Calculated properties

We ran r²SCAN+rVV10 on BiRb7O2 [Cmmm] and found that its nearest neighbours (Rb–O) is 2.78 Å and its nearest neighbours (Rb–Bi) is 3.86 Å.
When CrFeO2Cl2 [Pmm2] is calculated with r²SCAN+U+rVV10, the nearest neighbours (Cr–O) is 1.97 Å, the nearest neighbours (Fe–O) is 1.98 Å, the nearest neighbours (Cr–Cl) is 2.33 Å and the nearest neighbours (Fe–Cl) is 2.37 Å.